| Formula | Symmetry | System | Theory | Remark | Result |
|---|---|---|---|---|---|
| ZrTeS2 | P21/m | - | r2SCAN+rVV10 | - | exfoliation energy 22.2 meV/Å²; exfoliation energy 54 meV/atom; layer ionisation energy 5.01 eV |
| Ag3P11 | #8 | S(P), Wyckoff position 2a (0.81, 0, 0.04) | r2SCAN with HSE06 band edges | - | transition level above valence band (+1/0) 0.94 eV; transition level below conduction band (+1/0) 0.51 eV; transition level above valence band (0/-1) 0.96 eV; transition level below conduction band (0/-1) 0.48 eV |
| alpha-MoSi2 | - | dilute P impurity | r2SCAN meta-GGA | it replaces Si; with a chemical potential of -0.55 eV for the replaced atom | heat of solution from its element -0.22 eV |
| Al2H3P3O9 | #176 | (10-10) surface plane, H-terminated, with P beneath, from the bulk band edges | r2SCAN meta-GGA | - | ionization energy 7.43 eV |
| delafossite RhAgO2 | #166 | (10-11) surface plane, terminated by a half-occupied layer of Ag, with O beneath | r2SCAN meta-GGA | - | outer atoms move out from slab middle (Ag) -0.41 Å |
| InCuS2 | #33 | (100) surface plane, CuInS-terminated, with S beneath | r2SCAN meta-GGA | - | outer atoms move out from slab middle (Cu) -0.59 Å; outer atoms move out from slab middle (In) -0.65 Å; outer atoms move out from slab middle (S) 0.01 Å |
| In2AgSbTe2 | #36 | H(i) | HSE06 hybrid DFT | - | transition level above valence band (+1/0) 0.47 eV; transition level below conduction band (+1/0) 0.00 eV |
| rutile SnO2 | - | Li hopping between interstitial positions, q = +1 | CCSD(T) embedded in RPA+ | this method missed its lab check | migration barrier (along [0 0 1]) 0.14 eV |
| La3AgO6 | P2/m | self-trapped hole | r2SCAN meta-GGA | - | trapping energy 0.34 eV; level above valence band 1.44 eV; distortion energy 1.10 eV |
| ScOCl | Pmmn | O vacancy | r2SCAN+rVV10 with HSE06 band edges | - | emission width at 300 K (electron capture at charge +2) 0.61 eV |
| Ag2SnTeSe2 | Cmc21 | V on Sn's site, in the growth that favours it most | r2SCAN+rVV10 with HSE06 band edges | - | formation energy with Fermi level at valence band top (charge +1) 0.84 eV; formation energy with Fermi level at valence band top (charge 0) 0.73 eV; formation energy with Fermi level at valence band top (charge -1) 1.42 eV |
| Al4CO4 | #36 | C(i) | r2SCAN with HSE06 band edges | - | zero phonon line (hole capture at charge 0) 2.88 eV; relaxation energy (hole capture at charge 0) 1.21 eV; mean phonon energy (hole capture at charge 0) 100 meV; lower bound on the Huang Rhys factor (hole capture at charge 0) 12.1; classical barrier to nonradiative capture (hole capture at charge 0) 0.58 eV; emission peak if radiative (hole capture at charge 0) 1.67 eV |
| AlN | - | La hopping between interstitial positions, q = +3 | r2SCAN meta-GGA | In r2SCAN a form with the displaced host atom further from the guest, or the host further rearranged, lies up to 1.0 eV below the lowest compact form; this method missed its lab check | migration barrier (within the (0 0 1) plane) 1.63 eV |
| α-Al2O3 | R-3c | C on Al's site next to Ti on Al's site | HSE06 hybrid DFT | C_Al–Ti_Al(0) has rearranged away from the named sites | transition level above valence band (+2/0) 4.03 eV; transition level below conduction band (+2/0) 4.08 eV |
| CoWP2 | #194 | (10-10) surface plane, P-terminated, with WCo beneath | r2SCAN meta-GGA | - | surface energy 2.17 J/m2 |
| Pt2CaSi2 | #129 | (100) surface plane, Pt2CaSi2-terminated, with Pt2CaSi2 beneath | r2SCAN meta-GGA | - | outer atoms move out from slab middle (Ca) -0.03 Å; outer atoms move out from slab middle (Si) 0.05 Å |